Computed values

r²SCAN+rVV10 run on SnBiS (space group C2/m), at p = 3 GPa finished: maximum distance from Sn to its first-shell neighbors = 2.423 Å, volume strain εV = -7.760 %
r2SCAN run on Pb3Ti2SnO9 (space group Cm), -4.5% axial strain in the [001] direction finished: maximum distance from Sn to its first-shell neighbors = 2.121 Å, mean lateral strain ε_lat = 1.084 %
r2SCAN run on Cu4ZnHgSn2Se6Te2 (space group Cm), -3% axial strain in the [010] direction finished: maximum distance from Sn to its first-shell neighbors = 2.793 Å, mean lateral strain ε_lat = 0.933 %
r2SCAN run on Sn3GeTe4 (space group P2/c), +3% axial strain in the [001] direction finished: maximum distance from Sn to its first-shell neighbors = 3.430 Å, mean lateral strain ε_lat = -0.930 %